DFT results

Within r2SCAN, an O atom (bonded to 2 In and 1 Ga; 3.04 Å from the defect) at an O vacancy (charge +2; the missing O was bonded to 2 In and 1 Zn; nearest metals In at 2.2 Å, Ga at 2.4 Å, Zn at 2.7 Å, Ga at 3.0 Å and In at 3.0 Å) in amorphous InGaZnO4 (a-InGaZnO4) (remark: such values missed their lab check; a learned potential made the glass) is found to have a ¹⁷O quadrupole coupling C_Q (eQV_zz/h) of 5.87 MHz and a η (EFG) of 0.25.
An O atom (bonded to 3 In and 1 Zn; 3.08 Å from the defect) at an O vacancy holding two H (charge 0; as two H on metals; the missing O was bonded to 3 In and 1 Zn; nearest metals In at 1.9 Å, In at 2.5 Å, In at 2.5 Å, Zn at 2.6 Å and In at 3.6 Å) in a-In–Ga–Zn–O with cation ratio In:Ga:Zn = 5:1:3 was studied in r2SCAN (remark: such values missed their lab check; a learned potential made the glass), where its ¹⁷O quadrupole coupling C_Q (eQV_zz/h) equals -3.17 MHz and its η (EFG) equals 0.16.
An O atom (bonded to 3 In; 3.22 Å from the defect) at interstitial H (charge +1; as a hydroxyl; nearest metals In at 2.5 Å, In at 2.7 Å, Ga at 2.7 Å, In at 2.8 Å and In at 2.9 Å) in a-In–Ga–Zn–O with cation ratio In:Ga:Zn = 10:1:1 was studied in r2SCAN (remark: such values missed their lab check; a learned potential made the glass; includes a lasting rearrangement of the glass), where its ¹⁷O quadrupole coupling C_Q (eQV_zz/h) equals 4.44 MHz and its η (EFG) equals 0.59.
Within LAK on r2SCAN geometries, an O atom (bonded to 3 In at 2.01 to 2.10 Å) in amorphous In2O3 (a-In2O3) (sample 1, generated by quenching, no defect introduced) (remark: such values missed their lab check; a learned potential made the glass) is found to have a ¹⁷O quadrupole coupling C_Q (eQV_zz/h) of 5.99 MHz.